DFT results

We ran r²SCAN on Ta3Nb4Au (Pmmm) and found that its ħω_p is 5.07 eV, its RMS Fermi velocity is 4.40 ×10⁵ m/s, its product of resistivity and mean free path is 9.17 ×10⁻¹⁶ Ω m², its ω_p,min is 4.55 eV, its maximum Drude plasma frequency is 5.73 eV and its ρλ along the most favorable axis is 7.23 ×10⁻¹⁶ Ω m².
We ran r²SCAN on the Rh-Ir-Zn compound Rh3Ir2Zn (P4/mmm, no. 123) and found that its DOS at E_F is 1.07 per eV per atom.
When the Y-Pt-Ga compound Y2Pt5Ga4 (Fmmm, no. 69) is calculated with r²SCAN, the reflectance at 450 nm is 45 %, the reflectance at 550 nm is 49 %, the reflectance at 633 nm is 53 % and the reflectance at 650 nm is 54 %.
We ran r²SCAN on strontium palladium oxide (Sr3Pd2O5) (Immm, no. 71) and found that its number of electrons in occupied 4d states per Pd atom is 8.6, its normalized first moment of the occupied Pd 4d projected density of states about E_F is -2.75 eV, its number of electrons in occupied 2p states per O atom is 5.2 and its normalized first moment of the occupied O 2p projected density of states about E_F is -3.01 eV.
When yttrium cobalt phosphide (YCo5P2) (Immm, no. 71) is calculated with r²SCAN, the rigidity modulus is 103 GPa, the E is 257 GPa, the transverse contraction ratio is 0.25, the density ρ is 7.40 g cm⁻³, the incompressibility K is 170 GPa and the universal anisotropy index A^U is 0.64.
When La4Sb2PS (P2/m, no. 10) is calculated with r²SCAN+rVV10, the total DOS at the Fermi energy calculated with SOC is 0.30 per eV per atom.
When indium tin telluride (In4SnTe5) (I4/mmm, no. 139) is calculated with r²SCAN+rVV10, the ħω_p is 4.94 eV, the RMS Fermi velocity is 8.15 ×10⁵ m/s, the product of resistivity and mean free path is 17.4 ×10⁻¹⁶ Ω m², the ω_p,min is 4.78 eV, the maximum Drude plasma frequency is 5.24 eV and the ρλ along the most favorable axis is 16.5 ×10⁻¹⁶ Ω m².
When rubidium silver bismuth chloride (RbAgBiCl6) (C2, no. 5) is calculated with HSE06, the theoretical minimum direct band gap is 1.64 eV and the bandgap calculated with spin–orbit coupling (SOC) is 1.53 eV.